Computed values

1. HfRhSi [P-62m]: MACE-MPA-0 (machine-learned potential) single-crystal elastic constant C44 114.1 GPa, maximum zone-centre phonon frequency ω_max of the modelled cell 334.7 cm^-1, ν (Hill average) 0.303, isotropic aggregate V_P 5.333 km s⁻¹, shear sound speed (polycrystalline) 2.833 km s⁻¹, Debye temperature (elastic) 374.8 K
2. SnSi₄C₅ [R3m]: PET-OMat-S (machine-learned potential) single-crystal elastic constant C44 135.6 GPa
3. GaAlPSb [P3m1]: PBEsol (remark: doubtful) single-crystal elastic constant C44 27.72 GPa, ν (Hill average) 0.282, estimated Vickers hardness (empirical correlation) 4.818 GPa, isotropic aggregate V_P 4.984 km s⁻¹, shear sound speed (polycrystalline) 2.748 km s⁻¹, Debye temperature (elastic) 313.9 K
4. SrLa [P-6m2]: PET-MAD-S 1.6 (machine-learned potential) single-crystal elastic constant C44 8.98 GPa
5. CoCu₂ [I4/mmm]: MEAM (force field) single-crystal elastic constant C44 79.17 GPa, ν (Hill average) 0.328, isotropic aggregate V_P 5.237 km s⁻¹, shear sound speed (polycrystalline) 2.651 km s⁻¹, Debye temperature (elastic) 389.9 K
6. Ca₃Ag₃SbP₂ [P-62m]: PBEsol single-crystal elastic constant C44 41.17 GPa, maximum zone-centre phonon frequency ω_max of the modelled cell 259.2 cm^-1, ν (Hill average) 0.257, isotropic aggregate V_P 4.708 km s⁻¹, shear sound speed (polycrystalline) 2.691 km s⁻¹, Debye temperature (elastic) 323.9 K
7. BaCaGa₄P₄ [P-3m1]: PET-MAD-S 1.6 (machine-learned potential) single-crystal elastic constant C44 53.05 GPa
8. ScSbSe2Te [R3m]: MACE-MPA-0+D3(BJ) (machine-learned potential) single-crystal elastic constant C44 30.37 GPa